We ran r²SCAN on an H atom (neighbours Ga at 1.66 Å (which has 3 O), Ga at 1.83 Å (4 O); nearest O at 2.77 and 2.79 Å) at an O vacancy holding one H (charge +1; as H on metal; the missing O was bonded to 3 Ga; nearest metals Ga at 1.8 Å, Ga at 1.9 Å, Ga at 2.9 Å, Ga at 3.5 Å and Zn at 3.5 Å) in amorphous Ga-Zn oxide (Ga:Zn = 2:1) (remark: such values missed their lab check, which had only other elements; a learned potential made the glass) and found that its C_Q (e²qQ/h) of ²H is 0.068 MHz and its EFG asymmetry parameter η is 0.32.
When an H atom (neighbours Zn at 1.73 Å (which has 4 O), Zn at 1.94 Å (4 O), In at 2.27 Å (5 O); nearest O at 2.54 and 2.55 Å) at interstitial H (charge -1; as H on metal; nearest metals Zn at 1.7 Å, Zn at 1.9 Å, In at 2.3 Å, Ga at 2.4 Å and Zn at 3.1 Å) in amorphous In-Ga-Zn-O (In:Ga:Zn = 5:1:3) is calculated with r²SCAN (remark: such values missed their lab check, which had only other elements; a learned potential made the glass; usually not the lowest form at this charge; the sign means little, as η is near 1), the C_Q (e²qQ/h) of ²H is 0.027 MHz and the EFG asymmetry parameter η is 0.94.
We ran HSE06 on r²SCAN geometries on an H atom (of a hydroxyl; nearest O at 0.967 and 2.08 Å; its O has Zn at 2.00 Å (which has 3 O), In at 2.08 Å (6 O)) at interstitial H (charge -1; as a hydroxyl; nearest metals Zn at 2.5 Å, In at 2.5 Å, Zn at 2.5 Å, In at 2.6 Å and Zn at 2.6 Å) in melt-quenched amorphous InGaZnO₄ (quench rate 3 K/ps) (remark: such values missed their lab check, which had only other elements; a learned potential made the glass; it may ionize in a larger cell; metals trap two of the electrons, and in HSE06 such forms are almost never as stable as charge +1; includes a lasting rearrangement of the glass) and found that its C_Q (e²qQ/h) of ²H is 0.290 MHz and its EFG asymmetry parameter η is 0.08.
When an H atom (neighbours Ga at 1.63 Å (which has 3 O), In at 2.14 Å (5 O); nearest O at 2.59 and 2.60 Å) at an O vacancy holding one H (charge +1; as H on metal; the missing O was bonded to 1 In and 2 Ga; nearest metals Ga at 1.7 Å, Ga at 2.2 Å, In at 2.3 Å, In at 3.0 Å and Zn at 3.4 Å) in amorphous In-Ga-Zn-O (In:Ga:Zn = 2:1:1) is calculated with LAK on r²SCAN geometries (remark: such values missed their lab check, which had only other elements; a learned potential made the glass), the C_Q (e²qQ/h) of ²H is 0.076 MHz and the EFG asymmetry parameter η is 0.17.
We ran r²SCAN on an H atom (of a hydroxyl; nearest O at 0.964 and 2.30 Å; its O has Ga at 1.97 Å (which has 5 O), Ga at 2.09 Å (5 O), Ga at 2.25 Å (5 O)) at interstitial H (charge -1; as a hydroxyl; nearest metals Ga at 2.6 Å, Ga at 2.6 Å, Ga at 2.8 Å, Ga at 2.8 Å and In at 3.0 Å) in indium gallium oxide (amorphous, 1 In per 5 Ga) (remark: such values missed their lab check, which had only other elements; a learned potential made the glass; the structure isn't a minimum in HSE06; metals trap two of the electrons, and in HSE06 such forms are almost never as stable as charge +1; includes a lasting rearrangement of the glass) and found that its C_Q (e²qQ/h) of ²H is 0.299 MHz and its EFG asymmetry parameter η is 0.03.
We ran r²SCAN on an H atom (neighbours Ga at 1.60 Å (which has 3 O), In at 2.16 Å (4 O); nearest O at 2.75 and 2.78 Å) at an O vacancy holding one H (charge +1; as H on metal; the missing O was bonded to 1 In, 1 Ga and 1 Zn; nearest metals Ga at 1.7 Å, In at 2.3 Å, Zn at 2.4 Å, In at 3.3 Å and Zn at 3.3 Å) in amorphous In-Ga-Zn-O (In:Ga:Zn = 2:1:2) (remark: such values missed their lab check, which had only other elements; a learned potential made the glass) and found that its C_Q (e²qQ/h) of ²H is 0.074 MHz and its EFG asymmetry parameter η is 0.12.
We ran r²SCAN on an H atom (neighbours Ga at 1.58 Å (which has 3 O), Zn at 2.10 Å (2 O); nearest O at 2.77 and 2.77 Å) at an O vacancy holding two H (charge 0; as two H on metals; the missing O was bonded to 1 Ga and 3 Zn; nearest metals Zn at 1.6 Å, Ga at 2.0 Å, Zn at 2.2 Å, Zn at 2.3 Å and Ga at 3.3 Å) in amorphous Ga-Zn oxide (Ga:Zn = 1:5) (remark: such values missed their lab check, which had only other elements; a learned potential made the glass) and found that its C_Q (e²qQ/h) of ²H is 0.067 MHz and its EFG asymmetry parameter η is 0.23.
When an H atom (neighbours Zn at 1.80 Å (which has 3 O), Zn at 1.81 Å (3 O), Zn at 1.89 Å (3 O); nearest O at 2.76 and 2.81 Å) at an O vacancy holding two H (charge +2; as one H on metal and a hydroxyl; the missing O was bonded to 4 Zn; nearest metals Zn at 1.7 Å, Zn at 2.0 Å, Zn at 2.2 Å, Zn at 2.6 Å and In at 3.1 Å) in indium zinc oxide (amorphous, 1 In per 5 Zn) is calculated with LAK on r²SCAN geometries (remark: such values missed their lab check, which had only other elements; a learned potential made the glass; includes a lasting rearrangement of the glass), the C_Q (e²qQ/h) of ²H is -0.032 MHz and the EFG asymmetry parameter η is 0.33.
We ran LAK on r²SCAN geometries on an H atom (of a hydroxyl; nearest O at 0.979 and 2.22 Å; its O has Zn at 1.96 Å (which has 4 O), Zn at 2.06 Å (4 O), In at 2.24 Å (5 O)) at interstitial H (charge -1; as a hydroxyl; nearest metals Zn at 2.2 Å, In at 2.3 Å, In at 2.4 Å, In at 2.6 Å and Zn at 2.7 Å) in amorphous In-Zn oxide (In:Zn = 2:1) (remark: such values missed their lab check, which had only other elements; a learned potential made the glass; it may ionize in a larger cell; metals trap two of the electrons, and in HSE06 such forms are almost never as stable as charge +1; includes a lasting rearrangement of the glass) and found that its C_Q (e²qQ/h) of ²H is 0.253 MHz and its EFG asymmetry parameter η is 0.09.
When an H atom (neighbours Zn at 1.67 Å (which has 3 O), In at 1.93 Å (5 O); nearest O at 2.71 and 2.79 Å) at an O vacancy holding two H (charge 0; as two H on metals; the missing O was bonded to 3 In; nearest metals In at 1.9 Å, In at 2.3 Å, In at 2.4 Å, Zn at 3.2 Å and Zn at 3.3 Å) in indium zinc oxide (amorphous, 1 In per 1 Zn) is calculated with LAK on r²SCAN geometries (remark: such values missed their lab check, which had only other elements; a learned potential made the glass; includes a lasting rearrangement of the glass), the C_Q (e²qQ/h) of ²H is 0.065 MHz and the EFG asymmetry parameter η is 0.29.
When an H atom (of a hydroxyl; nearest O at 0.985 and 1.80 Å; its O has Ga at 1.93 Å (which has 4 O), Zn at 1.98 Å (4 O), In at 2.43 Å (6 O)) at an O vacancy holding two H (charge +2; as one H on metal and a hydroxyl; the missing O was bonded to 2 Ga and 1 Zn; nearest metals Ga at 1.6 Å, Zn at 2.7 Å, Ga at 2.8 Å, Ga at 2.8 Å and Ga at 3.1 Å) in amorphous In-Ga-Zn-O (In:Ga:Zn = 1:2:1) is calculated with r²SCAN (remark: such values missed their lab check, which had only other elements; a learned potential made the glass), the C_Q (e²qQ/h) of ²H is 0.234 MHz and the EFG asymmetry parameter η is 0.03.
When an H atom (of a hydroxyl; nearest O at 1.003 and 1.63 Å; its O has Ga at 1.95 Å (which has 4 O), Zn at 2.00 Å (5 O), Zn at 2.22 Å (4 O)) at interstitial H (charge +1; as a hydroxyl; nearest metals Ga at 2.3 Å, Zn at 2.4 Å, Zn at 2.5 Å, Zn at 2.7 Å and Ga at 2.9 Å) in amorphous In-Ga-Zn-O (In:Ga:Zn = 1:3:2) is calculated with HSE06 on r²SCAN geometries (remark: such values missed their lab check, which had only other elements; a learned potential made the glass; includes a lasting rearrangement of the glass), the C_Q (e²qQ/h) of ²H is 0.189 MHz and the EFG asymmetry parameter η is 0.05.
We ran r²SCAN on an H atom (of a hydroxyl; nearest O at 0.988 and 2.54 Å; its O has Zn at 2.05 Å (which has 4 O), In at 2.16 Å (5 O), In at 2.51 Å (6 O); H at 1.59 Å) at two interstitial H from a split H2 (charge 0; as one H on metal and a hydroxyl; the metals nearest to either H are Zn at 1.7 Å, Zn at 1.8 Å, Zn at 2.2 Å, In at 2.6 Å and In at 2.8 Å) in amorphous In-Ga-Zn-O (In:Ga:Zn = 2:1:3) (remark: such values missed their lab check, which had only other elements; a learned potential made the glass) and found that its C_Q (e²qQ/h) of ²H is 0.232 MHz and its EFG asymmetry parameter η is 0.07.
We ran r²SCAN on an H atom (neighbours Zn at 1.89 Å (which has 4 O), In at 1.94 Å (5 O), In at 2.06 Å (6 O), In at 2.26 Å (5 O); nearest O at 2.43 and 2.45 Å) at an O vacancy holding one H (charge +1; as H on metal; the missing O was bonded to 3 In and 1 Zn; nearest metals In at 1.8 Å, In at 2.0 Å, Zn at 2.2 Å, In at 2.4 Å and In at 3.4 Å) in indium zinc oxide (amorphous, 5 In per 1 Zn) (remark: such values missed their lab check, which had only other elements; a learned potential made the glass; includes a lasting rearrangement of the glass; the sign means little, as η is near 1) and found that its C_Q (e²qQ/h) of ²H is 0.014 MHz and its EFG asymmetry parameter η is 0.97.
We ran LAK on r²SCAN geometries on an H atom (of a hydroxyl; nearest O at 0.973 and 2.23 Å; its O has Ga at 1.93 Å (which has 4 O), In at 2.33 Å (6 O), In at 2.60 Å (6 O)) at interstitial H (charge +1; as a hydroxyl; nearest metals Ga at 2.4 Å, Zn at 2.7 Å, In at 2.7 Å, Ga at 2.8 Å and In at 3.2 Å) in amorphous In-Ga-Zn-O (In:Ga:Zn = 3:2:1) (remark: such values missed their lab check, which had only other elements; a learned potential made the glass) and found that its C_Q (e²qQ/h) of ²H is 0.278 MHz and its EFG asymmetry parameter η is 0.04.
We ran HSE06 on r²SCAN geometries on an H atom (of a hydroxyl; nearest O at 0.981 and 2.07 Å; its O has Zn at 2.10 Å (which has 3 O), In at 2.30 Å (6 O), In at 2.36 Å (6 O)) at interstitial H (charge -1; as a hydroxyl; nearest metals In at 2.6 Å, Zn at 2.8 Å, In at 2.8 Å, In at 2.9 Å and In at 3.0 Å) in amorphous In-Ga-Zn oxide (In:Ga:Zn = 3:1:1) (remark: such values missed their lab check, which had only other elements; a learned potential made the glass; it may ionize in a larger cell; metals trap two of the electrons, and in HSE06 such forms are almost never as stable as charge +1; includes a lasting rearrangement of the glass) and found that its C_Q (e²qQ/h) of ²H is 0.253 MHz and its EFG asymmetry parameter η is 0.02.
We ran r²SCAN on an H atom (neighbours Ga at 1.66 Å (which has 3 O), Ga at 1.75 Å (3 O); nearest O at 2.68 and 2.69 Å; H at 2.26 Å) at an O vacancy holding two H (charge 0; as two H on metals; the missing O was bonded to 3 Ga; nearest metals Ga at 1.8 Å, Ga at 1.9 Å, Ga at 2.0 Å, Ga at 2.8 Å and Ga at 3.2 Å) in amorphous Ga₂O₃ (a-Ga₂O₃) (remark: such values missed their lab check, which had only other elements; a learned potential made the glass) and found that its C_Q (e²qQ/h) of ²H is 0.078 MHz and its EFG asymmetry parameter η is 0.20.
We ran r²SCAN on an H atom (of a hydroxyl; nearest O at 0.989 and 1.92 Å; its O has Ga at 2.08 Å (which has 5 O), In at 2.18 Å (5 O), In at 2.38 Å (6 O)) at interstitial H (charge +1; as a hydroxyl; nearest metals Ga at 2.4 Å, Zn at 2.5 Å, In at 2.6 Å, In at 2.8 Å and Zn at 3.4 Å) in amorphous In-Ga-Zn-O (In:Ga:Zn = 1:4:1) (remark: such values missed their lab check, which had only other elements; a learned potential made the glass) and found that its C_Q (e²qQ/h) of ²H is 0.227 MHz and its EFG asymmetry parameter η is 0.04.
When an H atom (of a hydroxyl; nearest O at 0.996 and 1.73 Å; its O has Ga at 1.84 Å (which has 4 O), Ga at 1.88 Å (4 O)) at interstitial H (charge -1; as a hydroxyl; nearest metals Ga at 2.4 Å, Ga at 2.5 Å, Zn at 2.8 Å, Ga at 2.8 Å and Zn at 3.3 Å) in gallium zinc oxide (amorphous, 1 Ga per 2 Zn) is calculated with HSE06 on r²SCAN geometries (remark: such values missed their lab check, which had only other elements; a learned potential made the glass; it may ionize in a larger cell; metals trap two of the electrons, and in HSE06 such forms are almost never as stable as charge +1; includes a lasting rearrangement of the glass), the C_Q (e²qQ/h) of ²H is 0.206 MHz and the EFG asymmetry parameter η is 0.10.
When an H atom (of a hydroxyl; nearest O at 0.976 and 1.94 Å; its O has Ga at 1.96 Å (which has 5 O), Zn at 2.00 Å (4 O)) at interstitial H (charge +1; as a hydroxyl; nearest metals Ga at 2.4 Å, Zn at 2.6 Å, Zn at 2.6 Å, Ga at 2.8 Å and Zn at 3.1 Å) in amorphous In-Ga-Zn oxide (In:Ga:Zn = 1:3:6) is calculated with HSE06 on r²SCAN geometries (remark: such values missed their lab check, which had only other elements; a learned potential made the glass), the C_Q (e²qQ/h) of ²H is 0.265 MHz and the EFG asymmetry parameter η is 0.03.
We ran HSE06 on r²SCAN geometries on an H atom (neighbours Zn at 1.54 Å (which has 3 O), In at 2.03 Å (4 O); nearest O at 2.34 and 2.77 Å) at an O vacancy with one H 2.6 Å away (charge -1; as H on metal; the missing O was bonded to 2 In and 2 Zn; the metals nearest to the vacant site are In at 1.6 Å, In at 1.9 Å, Zn at 2.6 Å, Zn at 2.7 Å and Zn at 2.9 Å) in amorphous In-Ga-Zn oxide (In:Ga:Zn = 5:1:6) (remark: such values missed their lab check, which had only other elements; a learned potential made the glass; it may ionize in a larger cell; metals trap two of the electrons, and in HSE06 such forms are almost never as stable as charge +1) and found that its C_Q (e²qQ/h) of ²H is 0.084 MHz and its EFG asymmetry parameter η is 0.21.
We ran r²SCAN on an H atom (neighbours In at 1.86 Å (which has 5 O), In at 1.89 Å (5 O); nearest O at 2.26 and 2.58 Å) at an O vacancy with one H 3.2 Å away (charge -1; as H on metal; the missing O was bonded to 4 In; the metals nearest to the vacant site are In at 1.8 Å, In at 1.8 Å, In at 2.4 Å, In at 3.8 Å and In at 3.8 Å) in indium gallium oxide (amorphous, 3 In per 1 Ga) (remark: such values missed their lab check, which had only other elements; a learned potential made the glass; metals trap two of the electrons, and in HSE06 such forms are almost never as stable as charge +1) and found that its C_Q (e²qQ/h) of ²H is 0.048 MHz and its EFG asymmetry parameter η is 0.41.
When an H atom (of a hydroxyl; nearest O at 0.982 and 1.89 Å; its O has Ga at 1.87 Å (which has 4 O), Ga at 2.00 Å (5 O)) at interstitial H (charge -1; as a hydroxyl; nearest metals Ga at 2.3 Å, Ga at 2.4 Å, Ga at 2.6 Å, Ga at 3.0 Å and In at 3.3 Å) in indium gallium oxide (amorphous, 1 In per 2 Ga) is calculated with r²SCAN (remark: such values missed their lab check, which had only other elements; a learned potential made the glass; metals trap two of the electrons, and in HSE06 such forms are almost never as stable as charge +1), the C_Q (e²qQ/h) of ²H is 0.241 MHz and the EFG asymmetry parameter η is 0.10.
We ran HSE06 on r²SCAN geometries on an H atom (neighbours Ga at 1.60 Å (which has 4 O), In at 2.20 Å (4 O); nearest O at 2.34 and 2.46 Å) at an O vacancy holding one H (charge -1; as H on metal; the missing O was bonded to 3 In and 1 Ga; nearest metals Ga at 2.0 Å, In at 2.3 Å, In at 2.3 Å, In at 2.4 Å and Ga at 2.8 Å) in amorphous In-Ga-Zn-O (In:Ga:Zn = 2:3:1) (remark: such values missed their lab check, which had only other elements; a learned potential made the glass; it may ionize in a larger cell; metals trap two of the electrons, and in HSE06 such forms are almost never as stable as charge +1; includes a lasting rearrangement of the glass) and found that its C_Q (e²qQ/h) of ²H is 0.060 MHz and its EFG asymmetry parameter η is 0.32.